With DFT (PBEsol), we obtain for La4Pt4Sb3As (Imm2) a highest zone-centre vibration of the computed cell of 209.5 cm⁻¹. With DFT (PBEsol), we obtain for CdZn2SeS2 (Cc) a highest zone-centre vibration of the computed cell of 318.1 cm⁻¹ and an energy of mixing from CdZn2Se3 and CdZn2S3 in the Cc structure of 4.432 meV/atom. With PET-MAD-S 1.6 (machine-learned potential), we obtain for Pd2CaGeAs (Fmm2, No. 42) a highest zone-centre vibration of the computed cell of 224.1 cm⁻¹. Calculations on CaIrO3-type MgGeO3 with DFT (PBEsol) yield a highest zone-centre vibration of the computed cell of 726.8 cm⁻¹. With MACE-MPA-0 (machine-learned potential), we obtain for BaSr4Mg intermetallic (P4/mmm, No. 123) a highest zone-centre vibration of the computed cell of 151.1 cm⁻¹. Calculations on the potassium barium arsenide KBaAs (F-43m, No. 216) with DFT (PBEsol) yield a highest zone-centre vibration of the computed cell of 137.5 cm⁻¹. With r2SCAN+D3(BJ), we obtain for AsP7 (P1, No. 1) a highest zone-centre vibration of the computed cell of 467.9 cm⁻¹ and an energy of mixing from P and As in the Cmce structure of 14.19 meV/atom. Calculations on KLi2Bi intermetallic (Pmmn, No. 59) with WC yield a highest zone-centre vibration of the computed cell of 380.9 cm⁻¹. With r2SCAN meta-GGA, we obtain for SrBa3Cl4Br4 (I4mm, No. 107) a highest zone-centre vibration of the computed cell of 173.9 cm⁻¹ and an energy of mixing from SrClBr and BaClBr in the P4/nmm structure of 4.635 meV/atom. With GFN1-xTB (tight binding), we obtain for the gallium arsenide GaAs (P4_2/mnm, No. 136) a highest zone-centre vibration of the computed cell of 227.9 cm⁻¹. With r2SCAN meta-GGA, we obtain for NaScCuAgCl6 (R3) a highest zone-centre vibration of the computed cell of 305.5 cm⁻¹. Calculations on Hg4Se2STe (Amm2, No. 38) with BEEF-vdW yield a highest zone-centre vibration of the computed cell of 202.1 cm⁻¹ and an energy of mixing from Hg4S3Te and Hg4Se3Te in the Amm2 structure of 4.202 meV/atom. With r2SCAN meta-GGA, we obtain for VTl3Se3S (R3m, No. 160) a highest zone-centre vibration of the computed cell of 466.4 cm⁻¹ and an energy of mixing from Tl3VS4 and Tl3VSe4 in the I-43m structure of -1.297 meV/atom. Calculations on Sr9PN5 (Cm, No. 8) with r2SCAN meta-GGA yield a highest zone-centre vibration of the computed cell of 470.1 cm⁻¹ and an energy of mixing from Sr3N2 and Sr3P2 in the C2/m structure of 30.18 meV/atom. Calculations on PbSr2BaSb2O (I4mm, No. 107) with DFT (PBEsol) yield a highest zone-centre vibration of the computed cell of 264.0 cm⁻¹. With r2SCAN meta-GGA, we obtain for the cadmium zinc sulfide CdZn2S3 (Cc, No. 9) a highest zone-centre vibration of the computed cell of 327.7 cm⁻¹. With PET-OMAD-S (machine-learned potential), we obtain for Sn2GeSi2C (Cm, No. 8) a highest zone-centre vibration of the computed cell of 765.1 cm⁻¹ and an energy of mixing from Ge3Si2C and Sn3Si2C in the Imm2 structure of 81.39 meV/atom. Calculations on Pb3O4 (P21/c) with r2SCAN+rVV10 yield a highest zone-centre vibration of the computed cell of 617.2 cm⁻¹. Calculations on TaRh intermetallic (P4/mmm, No. 123) with PET-OMat-S (machine-learned potential) yield a highest zone-centre vibration of the computed cell of 204.6 cm⁻¹. Calculations on the copper tin antimonide CuSnSb (F-43m, No. 216) with HSE06 hybrid DFT (remark: doubtful) yield a highest zone-centre vibration of the computed cell of 130.8 cm⁻¹. With HSE06 hybrid DFT, we obtain for Zn4Be2Se2TeS3 (Cm, No. 8) a highest zone-centre vibration of the computed cell of 534.5 cm⁻¹ and an energy of mixing from BeZn2SeTe2 and BeZn2SeS2 in the P3m1 structure of 0.768 meV/atom. Calculations on LaY2Cu3O6 (C2/m) with r2SCAN meta-GGA yield a highest zone-centre vibration of the computed cell of 672.7 cm⁻¹ and an energy of mixing from LaCuO2 and YCuO2 in the R-3m structure of 9.261 meV/atom. Calculations on GeTe2 (Pbcn, No. 60) with MACE-MPA-0 (machine-learned potential) yield a highest zone-centre vibration of the computed cell of 136.8 cm⁻¹. Calculations on the indium silicide In5Si (P2/m, No. 10) with PET-OMat-S (machine-learned potential) yield a highest zone-centre vibration of the computed cell of 218.3 cm⁻¹.